Computed values

| formula | space group | case | theory | elastic modulus C13 [GPa] | elastic modulus C33 [GPa] | elastic modulus C44 [GPa] | Poisson's ratio ν_H in the Hill approximation |
|---|---|---|---|---|---|---|---|
| ZrTe2 | P-3m1 | at 3 GPa | PBE+D3(BJ) | 32.48 | 109.4 | 41.04 | 0.232 |
| NbSSe | #160 | keeping the MoSSe lattice | PBE+D3(BJ) | 15.54 | 79.95 | 11.98 | 0.290 |